RPA@r²SCAN predicts that La1 P2 Ta1 [R-3m, no. 166] (remark: doubtful: it includes the strain energy of another functional's geometry) has a formation energy from the elements of -1.10 eV/atom. GAM gives Hf2 O8 Si1 Zr1 [P-42m, no. 111] a formation energy from the elements of -2.84 eV/atom. PET-OMat-S (machine-learned potential) gives AlGa4Sb3As2 [R3m] a formation energy from the elements of -0.20 eV/atom. r²SCAN gives Fe4 Ga1 Ni2 Sn1 [P-4m2, no. 115] (remark: doubtful: it includes the strain energy of another functional's geometry) a formation energy from the elements of -0.08 eV/atom.